Computed values

* Li₂MnOSe in Imma: DFT-r2SCAN current spin polarization along the optimal direction 0.0 %, maximum altermagnetic splitting ΔE_max 0.00 eV, average AM spin splitting 0.000 eV, energy of the lowest non-altermagnetic order relative to the lowest altermagnetic order -77.6 meV per magnetic atom
* Fe(OH)₂ in P3̄m1: DFT-r2SCAN current spin polarization along the optimal direction 0.0 %, maximum altermagnetic splitting ΔE_max 0.00 eV, average AM spin splitting 0.000 eV
* stannite Cu₂FeSnS₄: DFT-r2SCAN current spin polarization along the optimal direction 0.0 %, maximum altermagnetic splitting ΔE_max 0.00 eV, average AM spin splitting 0.000 eV
* Ag2MgO3 in I-4m2: DFT-r2SCAN current spin polarization along the optimal direction 0.0 %, maximum altermagnetic splitting ΔE_max 0.00 eV, average AM spin splitting 0.000 eV
* scheelite-type KOsO₄: r²SCAN+rVV10 current spin polarization along the optimal direction 0.0 %, maximum altermagnetic splitting ΔE_max 0.00 eV, average AM spin splitting 0.000 eV
* Cu2MnF6 in P21/c: DFT-r2SCAN current spin polarization along the optimal direction 0.0 %, maximum altermagnetic splitting ΔE_max 0.00 eV, average AM spin splitting 0.000 eV, energy of the lowest non-altermagnetic order relative to the lowest altermagnetic order -4.6 meV per magnetic atom
* AgCrSe₂ in P6₃mc: DFT-r2SCAN current spin polarization along the optimal direction 0.0 %, maximum altermagnetic splitting ΔE_max 0.00 eV, average AM spin splitting 0.000 eV, energy of the lowest non-altermagnetic order relative to the lowest altermagnetic order 0.0 meV per magnetic atom
* Suzuki-type Li₆CoCl₈: DFT-r2SCAN current spin polarization along the optimal direction 0.0 %, maximum altermagnetic splitting ΔE_max 0.00 eV, average AM spin splitting 0.000 eV
* Ca2MnAlO5 in Ima2: r²SCAN+U current spin polarization along the optimal direction 0.0 %, maximum altermagnetic splitting ΔE_max 0.00 eV, average AM spin splitting 0.000 eV, energy of the lowest non-altermagnetic order relative to the lowest altermagnetic order -5.1 meV per magnetic atom
* MnF₂ in Fd3̄m: DFT-r2SCAN current spin polarization along the optimal direction 0.0 %, maximum altermagnetic splitting ΔE_max 0.00 eV, average AM spin splitting 0.000 eV
* szmikite (MnSO₄·H₂O): r²SCAN+U current spin polarization along the optimal direction 0.0 %, maximum altermagnetic splitting ΔE_max 0.00 eV, average AM spin splitting 0.000 eV, energy of the lowest non-altermagnetic order relative to the lowest altermagnetic order -1.6 meV per magnetic atom
* FeCoAs₂ in Pmc2₁: DFT-r2SCAN current spin polarization along the optimal direction 0.0 %, maximum altermagnetic splitting ΔE_max 0.00 eV, average AM spin splitting 0.000 eV, energy of the lowest non-altermagnetic order relative to the lowest altermagnetic order -20.0 meV per magnetic atom
* KTcN2 in P41212: r²SCAN+rVV10 current spin polarization along the optimal direction 0.0 %, maximum altermagnetic splitting ΔE_max 0.00 eV, average AM spin splitting 0.000 eV
* Ba₂CeMoO₆ in I4/m: r²SCAN+U current spin polarization along the optimal direction 0.0 %, maximum altermagnetic splitting ΔE_max 0.00 eV, average AM spin splitting 0.000 eV
* CeScMn₄ in I4̄m2: DFT-r2SCAN current spin polarization along the optimal direction 0.0 %, maximum altermagnetic splitting ΔE_max 0.00 eV, average AM spin splitting 0.000 eV
* HgFe(SCN)₄ in I4̄: DFT-r2SCAN current spin polarization along the optimal direction 0.0 %, maximum altermagnetic splitting ΔE_max 0.00 eV, average AM spin splitting 0.000 eV
* Ba4Fe2S4I5 in I4/m: r²SCAN+rVV10 current spin polarization along the optimal direction 0.0 %, maximum altermagnetic splitting ΔE_max 0.00 eV, average AM spin splitting 0.000 eV
* Al2MoF9 in P-3m1: r²SCAN+U current spin polarization along the optimal direction 0.0 %, maximum altermagnetic splitting ΔE_max 0.00 eV, average AM spin splitting 0.000 eV
* Cr₃O₅ in C2/c: r²SCAN+U current spin polarization along the optimal direction 0.0 %, maximum altermagnetic splitting ΔE_max 0.00 eV, average AM spin splitting 0.000 eV, energy of the lowest non-altermagnetic order relative to the lowest altermagnetic order -57.6 meV per magnetic atom
* SrCuVS₃ in Cmcm: DFT-r2SCAN current spin polarization along the optimal direction 0.0 %, maximum altermagnetic splitting ΔE_max 0.00 eV, average AM spin splitting 0.000 eV, energy of the lowest non-altermagnetic order relative to the lowest altermagnetic order -17.9 meV per magnetic atom
* LaCoO₃ in Pnma: DFT-r2SCAN current spin polarization along the optimal direction 0.0 %, maximum altermagnetic splitting ΔE_max 0.00 eV, average AM spin splitting 0.000 eV, energy of the lowest non-altermagnetic order relative to the lowest altermagnetic order -40.6 meV per magnetic atom
* MgFe₃O₂(PO₄)₂ in P2₁/c: r²SCAN+U current spin polarization along the optimal direction 0.0 %, maximum altermagnetic splitting ΔE_max 0.00 eV, average AM spin splitting 0.000 eV, energy of the lowest non-altermagnetic order relative to the lowest altermagnetic order -6.5 meV per magnetic atom
* NaMn₂CuAs₂ in Amm2: DFT-r2SCAN current spin polarization along the optimal direction 0.0 %, maximum altermagnetic splitting ΔE_max 0.00 eV, average AM spin splitting 0.000 eV
* Ga₄NbO₈ in C2/m: DFT-r2SCAN current spin polarization along the optimal direction 0.0 %, maximum altermagnetic splitting ΔE_max 0.00 eV, average AM spin splitting 0.000 eV
* Cs2IrOCl5 in Cmcm: r²SCAN+rVV10 current spin polarization along the optimal direction 0.0 %, maximum altermagnetic splitting ΔE_max 0.00 eV, average AM spin splitting 0.000 eV
* Li2Fe2OSe3 in Pc: DFT-r2SCAN current spin polarization along the optimal direction 0.0 %, maximum altermagnetic splitting ΔE_max 0.00 eV, average AM spin splitting 0.000 eV, energy of the lowest non-altermagnetic order relative to the lowest altermagnetic order -158.4 meV per magnetic atom
* MnInF₃ in Pm3̄m: r²SCAN+U current spin polarization along the optimal direction 0.0 %, maximum altermagnetic splitting ΔE_max 0.00 eV, average AM spin splitting 0.000 eV
* ScFeSi in Pnma: DFT-r2SCAN current spin polarization along the optimal direction 0.0 %, maximum altermagnetic splitting ΔE_max 0.00 eV, average AM spin splitting 0.000 eV, energy of the lowest non-altermagnetic order relative to the lowest altermagnetic order -5.8 meV per magnetic atom
* HgFeS₂ in I4̄2d: DFT-r2SCAN current spin polarization along the optimal direction 0.0 %, maximum altermagnetic splitting ΔE_max 0.14 eV, average AM spin splitting 0.034 eV, energy of the lowest non-altermagnetic order relative to the lowest altermagnetic order 41.5 meV per magnetic atom
* K2CrO3 in Cmc21: DFT-r2SCAN current spin polarization along the optimal direction 0.0 %, maximum altermagnetic splitting ΔE_max 0.00 eV, average AM spin splitting 0.000 eV, energy of the lowest non-altermagnetic order relative to the lowest altermagnetic order -36.5 meV per magnetic atom
* Fe4SiO5(PO4)F in Cc: r²SCAN+U current spin polarization along the optimal direction 0.0 %, maximum altermagnetic splitting ΔE_max 0.00 eV, average AM spin splitting 0.000 eV, energy of the lowest non-altermagnetic order relative to the lowest altermagnetic order -3.3 meV per magnetic atom
* NaFe(AsO4)F in C2/c: r²SCAN+U current spin polarization along the optimal direction 0.0 %, maximum altermagnetic splitting ΔE_max 0.00 eV, average AM spin splitting 0.000 eV, energy of the lowest non-altermagnetic order relative to the lowest altermagnetic order -4.5 meV per magnetic atom